* freestanding Hf$_{0.5}$Zr$_{0.5}$O$_{2}$ membrane with (010) faces and 8 cation layers, derived from the centrosymmetric Pbcn polymorph, indexed on a 4.9 × 5.7 × 5.2 Å cell, Hf and Zr in alternate planes, bare: one-shot HSE06 on r2SCAN+rVV10 orbitals and geometries (remark: not checked against measurements) surface energy (mean of both faces) 1.33 J/m2, energy relative to the bulk monoclinic (P21/c) phase 349.1 meV per cation, energy of the crystal that it was cut from relative to the bulk monoclinic (P21/c) phase 82.2 meV per cation
* free-standing TiO$_{2}$(101) thin film (rutile, P42/mnm, 6 cation layers), 2×1 cell, with 2 × (O added as a peroxide) on each face per 50 Å² cell: PBEsol on r2SCAN+rVV10 geometries (remark: not checked against measurements) surface energy (mean of both faces, relative to the crystal and free O2 at 0 K) 1.21 J/m2, energy change from the bare film (per O added as a peroxide, taking up O2, negative if favorable) 0.130 eV, magnitude of the difference between its faces' vacuum levels 0.00 eV
* T-phase (P42/nmc) ZrO$_{2}$ (110) film with 5 layers of metal ions and vacuum on both sides, indexed on a 3.6 × 3.6 × 5.2 Å cell, bare, held to its symmetry: LDA on r2SCAN+rVV10 geometries (remark: not checked against measurements; keeps its phase only while its symmetry is held) surface energy (mean of both faces) 2.22 J/m2, energy relative to the bulk monoclinic (P21/c) phase 789.1 meV per cation, magnitude of the difference between its faces' vacuum levels 0.00 eV
* M-phase (P21/c) HfO$_{2}$ (-101) film with 12 layers of metal ions and vacuum on both sides, bare: one-shot HSE06 on r2SCAN+rVV10 orbitals and geometries (remark: not checked against measurements) surface energy (mean of both faces) 1.47 J/m2, energy relative to the bulk monoclinic (P21/c) phase 265.0 meV per cation
* WSi2 in I4/mmm, (102) surface, outer planes as cut: W/Si/Si/W at depths of 0.0/0.4/0.8/1.2 Å, axes: 3.2 × 3.2 × 7.9 Å: RPBE//rev-vdW-DF2 (remark: not checked against measurements) surface energy (at mid-range chemical potentials) 2.89 J/m2
* (100)-oriented freestanding β-Ga$_{2}$O$_{3}$ (C2/m) film 6 cation layers thick, indexed on a 12.2 × 3.0 × 5.8 Å cell, 2×1 cell, with 2 NH3 taken up on each face per 35 Å² cell: r2SCAN on r2SCAN+rVV10 geometries (remark: not checked against measurements) surface energy (mean of both faces, relative to the crystal and free NH3 at 0 K) 0.12 J/m2, energy relative to the bulk β (C2/m) phase and free NH3 at 0 K 22.0 meV per cation, energy change from the bare film (per NH3 taken up, negative if favorable) -0.612 eV
* substrate-free alpha-Al$_{2}$O$_{3}$ film (R-3c corundum) with (11-20) orientation and 6 layers of cations, indexed on a 4.8 × 4.8 × 13.0 Å cell, with 1 H2O taken up on each face per 36 Å² cell: PBEsol on r2SCAN+rVV10 geometries (remark: the same calculation in r2SCAN+rVV10 missed its lab check) surface energy (mean of both faces, relative to the crystal and free H2O at 0 K) 1.16 J/m2, energy change from the bare film (per H2O taken up, negative if favorable) -2.218 eV
* Al1 Ni1 in Pm-3m, #221, aluminum-terminated (100) face, unreconstructed: RPBE on rescaled PBEsol geometries (remark: not checked against measurements) surface energy (chemical potentials midway between the pure elements' limits) 1.89 J/m2